[SCAN+rVV10] cubic NbTaK2O6 (Fm-3m): mixing enthalpy with respect to Pm-3m KTaO3 and Pm-3m KNbO3 = 0.143 meV atom⁻¹